Computed values

Ag8BiGa7O16 (P1), (-111) surface by r2SCAN meta-GGA (remark: may be polar) → surface energy 0.76 J/m2
BaN8OSi6(1 1 0) (Imm2) by r2SCAN meta-GGA → surface energy 1.79 J/m2
SrNi2V2O8 (I41cd), (100) surface by r²SCAN+U (remark: may be polar) → surface energy 1.18 J/m2
Mg8SrZn4(1 1 2) (I4/mmm) by r2SCAN meta-GGA → surface energy 0.84 J/m2
γ-O5Ti3(1 1 2) (C2/c) by r²SCAN+rVV10 → surface energy 1.50 J/m2
GeC6As2H18Cl4 (P21/c), (102) surface by r²SCAN+rVV10 → surface energy 0.15 J/m2
LaSiZn3(1 1 2) (I4mm) by DFT (PBEsol) → surface energy 1.23 J/m2
beta-Ge3N4 (P63/m), (10-10) surface by r2SCAN meta-GGA (remark: may be polar) → surface energy 1.76 J/m2
MgPr2Si2(3 1 0) (P4/mbm) by r2SCAN meta-GGA → surface energy 1.24 J/m2
Ga16O32RhSn7(1 1 -2) (Cm) by r2SCAN meta-GGA → surface energy 0.99 J/m2
NiPdP (P-62m), (11-21) surface, no spin by r2SCAN meta-GGA → surface energy 0.86 J/m2
CaMoO3 (Pnma), (101) surface by r²SCAN+U+rVV10 → surface energy 1.58 J/m2
Be2Te3Zn(0 1 0) (Cc) by r2SCAN meta-GGA → surface energy 0.38 J/m2
Ag5TlY6(1 0 0) (Cmmm) by r2SCAN meta-GGA → surface energy 1.04 J/m2
Al13Cr4Si4(1 1 0) (F-43m) by r2SCAN meta-GGA → surface energy 1.57 J/m2
NiP2Th2(10-14) (P63/mmc), no spin by r2SCAN meta-GGA → surface energy 1.47 J/m2